First-principles data

monoclinic C6H2F4O2 in P21/c was studied in HSE06+D3(BJ), where its electron band mass equals 0.61 mₑ.